HSE06 gives CoCrO3 in R-3 a largest atomic moment of 2.39 μB, a magnetisation of 0.00 T and a lead of parallel spins over the best other order of -66 meV per magnetic atom.
r²SCAN predicts that Ni3Pd4 in C2/m, monoclinic has a largest atomic moment of 1.06 μB, a magnetisation of 0.49 T, a size of the spin polarisation at Fermi level of 73 % and a lead of parallel spins over the best other order of 41 meV per magnetic atom.
r2SCAN+rVV10 predicts that TlBi6FeGe4Te18 in P-3m1, trigonal has a largest atomic moment of 2.57 μB, a magnetisation of 0.00 T, a size of the spin polarisation at Fermi level of 0.00 % and a lead of parallel spins over the best other order of -4 meV per magnetic atom.
Measurements on EuO (Fm-3m) find an ordered moment of 6.9 μB (rock salt, for Eu) and a saturation magnetisation of 2.37 T. r²SCAN predicts that EuO in Fm-3m has a largest atomic moment of 6.64 μB, a magnetisation of 2.54 T, a size of the spin polarisation at Fermi level of 84 % and a lead of parallel spins over the best other order of 44 meV per magnetic atom.
r²SCAN gives CsRbGd2O4 in Pmmn, orthorhombic a largest atomic moment of 6.86 μB, a magnetisation of 0.00 T and a lead of parallel spins over the best other order of -4 meV per magnetic atom.
r2SCAN+U predicts that LiMg4AlV4O10 in P-1, triclinic has a largest atomic moment of 2.17 μB, a magnetisation of 0.00 T and a lead of parallel spins over the best other order of -217 meV per magnetic atom.
r²SCAN predicts that V3W in Fm-3m, cubic has a largest atomic moment of 0.96 μB, a magnetisation of 0.00 T, a size of the spin polarisation at Fermi level of 0.00 % and a lead of parallel spins over the best other order of -15 meV per magnetic atom.
r2SCAN+U predicts that Na2FeAlO4 in I-4 has a largest atomic moment of 3.80 μB, a magnetisation of 0.57 T and a lead of parallel spins over the best other order of 1 meV per magnetic atom.
r²SCAN gives Ti2FeCo3GaGe in R3m, rhombohedral a largest atomic moment of 1.40 μB, a magnetisation of 0.00 T and a size of the spin polarisation at Fermi level of 0.00 %.
r²SCAN gives BaTi2As2O in P4/mmm, tetragonal a largest atomic moment of 0.51 μB, a magnetisation of 0.00 T, a size of the spin polarisation at Fermi level of 0.00 % and a lead of parallel spins over the best other order of -28 meV per magnetic atom.
r2SCAN+rVV10 gives Cs3GdF6 in Ia-3 (remark: the magnetic order is undecided) a largest atomic moment of 6.84 μB, a magnetisation of 0.32 T and a lead of parallel spins over the best other order of 0.0 meV per magnetic atom.
r²SCAN predicts that Lu15Co16Ni17 in R-3m (remark: the magnetic order is undecided) has a largest atomic moment of 1.83 μB, a magnetisation of 0.36 T, a size of the spin polarisation at Fermi level of 34 % and a lead of parallel spins over the best other order of 0.0 meV per magnetic atom.